Y12In3Al [P4/mmm] / r2SCAN+rVV10 / DOS near EF (about ±0.4 eV) 1.158 states/eV per atom
K2CdSn [Cmcm, #63] / GAM / calculated energy of the lowest unoccupied state relative to the highest occupied state 0.051 eV
IrPTe [P213, #198] / PET-OMAD-S (machine-learned potential) / lowest optical phonon frequency at Γ (imaginary shown as negative) 102.1 cm-1
Ba3NiN2O [P4/mmm, #123], neutral O-site vacancy (VO), 28-atom cell / r²SCAN (remark: doubtful: the moment doesn't fit the electron count, so bands are partly filled on this k-mesh) / net spin magnetization integrated over the cell 8.197 μB / highest spin magnetic moment among all atomic sites 1.001 μB
KLa2TaO6 [R3, #146], neutral Ta antisite on the La site (TaLa) (site 2 of 2), 30-atom cell, from the pure elements / GGA-PBEsol / defect formation enthalpy ΔHf 3.8 eV
Hf3Rh4In [R-3m, #166], neutral Hf antisite on the Rh site (HfRh) (8-fold site), 32-atom cell / HSE / DOS near EF (about ±0.4 eV) 0.522 states/eV per atom
Rh2ZnGe [P4/mmm, #123], Ir incorporated on the Rh sublattice (IrRh), 1 in 16 / r²SCAN / energy of substitution 0.6 eV
ordered Ga0.5Al0.5Se0.5S0.5 [P-3m1, #164], two-dimensional crystal, 1 layer / rVV10 / formation energy per atom -0.7 eV atom⁻¹
V2NbWTe8 [Pmm2, #25] / r2SCAN+rVV10 / volume per atom 26 Å^3/atom
Sr2Ag2ZrSe4S [Cm, #8] / SevenNet-0+D3(BJ) (machine-learned potential) / formation energy per atom -1.3 eV atom⁻¹
IrPd3 [I4/mmm, #139], neutral Pd antisite on the Ir site (PdIr), 32-atom cell / r2SCAN+SOC / DOS near EF (about ±0.4 eV) 1.312 states/eV per atom
MgGdAg [P-62m, #189] / SevenNet-0 (machine-learned potential) (remark: not the ground state; without LO-TO splitting) / top zone-centre optical mode 202 cm-1
La5SnGe2 [Fmmm, #69], neutral Sn-site vacancy (VSn), 32-atom cell / r²SCAN / average outward movement of the atoms coordinating the defect site 0.125 angstrom / largest displacement magnitude among host-lattice atoms 0.263 angstrom
BaAu3Ge [I4mm], (100) surface, 4.7 Å film / r2SCAN+SOC / work function Φ 3.4 eV
anorpiment (As2S3) [P-1, #2], Zn incorporated on the As sublattice (ZnAs) (site 1 of 4), 1 in 16 / rVV10 / energy of substitution 0.3 eV
RhGa4 [P-421c, #114] / GGA-PBEsol / formation energy per atom -0.3 eV atom⁻¹